Calculated properties

1. ordered SnS$_{1.5}$Te$_{0.25}$Se$_{0.25}$ (P3m1): r2SCAN+D3(BJ) hole mass (harmonic mean over directions) 0.539 m_e, highest zone-centre vibration of the computed cell 321.9 cm⁻¹, energy of mixing from Sn2S3Se and Sn2S3Te in the P-3m1 structure 3.041 meV/atom
2. Cs$_3$OI (Pm-3m): HSE06 hybrid DFT calculated band gap 1.6 eV
3. Hf$_2$ZrS$_4$Se$_2$ (Cm): r2SCAN+rVV10 (remark: doubtful: it includes the strain energy of another functional's geometry) energy of mixing from Hf3S4Se2 and Zr3S4Se2 in the P31m structure 0.552 meV/atom
4. Ga2AlN2As (P3m1), on the lattice of Ga2AlN2P: r2SCAN meta-GGA lowest optical phonon at the zone centre (negative if imaginary) 43.62 cm⁻¹
5. Ba$_3$TiSn$_2$O$_9$ (P-3m1): r2SCAN meta-GGA mean electron effective mass 0.49 m_e
6. RuPt2Ag (P4/mmm): DFT-LDA (remark: doubtful: it includes the strain energy of another functional's geometry) formation energy 0.0 eV/atom
7. V$_3$CN$_2$ (Ima2), same cell size and shape as Ta$_3$CN$_2$: DFT (PBEsol) electron-phonon coupling constant λ 0.398, electrons' mean free path at 300 K 3.964 nm
8. KTlIn$_2$Cl$_4$ (P2/m): evGW0@r2SCAN calculated smallest direct gap 3.569 eV